cubic boron nitride, (110) face, 7.6 Å thick film
functional: hybrid DFT (HSE06)
ionization energy: 7.5 eV

ordered Hf0.2Ti0.8N in #166
functional: DFT (r2SCAN)
lattice constant a: 3.046 Å
cell parameter along the c axis: 37.09 Å

ordered AlP0.5As0.5 in #156, (11-20) face, 6.0 Å thick film
functional: DFT-PBEsol
ionization energy: 5.6 eV

Ni3Ga in Pm-3m
functional: DFT-PBE
magnetic moment per atom: 0.2 Bohr magnetons per atom
lab value: Ni3Ga (Pm-3m): saturation moment per atom = 0.122 μB (doped with 1 at.% Fe; printed per Fe atom, magnetization)

CrGe2S3 in Immm
functional: PET-OMat-S (machine-learned potential)
formation energy from the elements: -0.3 eV atom⁻¹

vacancy-ordered double perovskite cesium hexachlorotungstate(IV), S_Cl, 1/24 substitution
functional: DFT-PBEsol
lattice constant a: 10.15 Å
average distance from the impurity site to its closest neighbour: 2.156 Å
ΔV/V (per-atom volumes): 0.352 %

ordered FeS0.5Se0.5 in #99, isolated sheet, 2 ML
functional: rev-vdW-DF2
remark: doubtful
DOS within ~0.2 eV of E_F: 0.621 states/eV per atom

NaAlSi in #129, (100) face, 8.2 Å thick film
functional: RPBE
conduction band minimum below the vacuum level: 3.1 eV

ScAgO2 in #194, Ag_Sc (q = 0), 32-atom host supercell, chemical potentials taken from the elemental phases
functional: AM05
remark: doubtful: it includes the strain energy of another functional's geometry
formation enthalpy: 9.5 eV

CrB-type calcium monosilicide
functional: DFT (r2SCAN)
DOS within ~0.2 eV of E_F: 0.398 states/eV per atom

In2Ga2AsN3 in #6
functional: DFT-PBEsol
calculated VBM–CBM gap: 0.0 eV

GaS (gallium monosulfide) in #166, isolated sheet, 1 ML
functional: PBEsol+D3
conduction band minimum below the vacuum level: 3.7 eV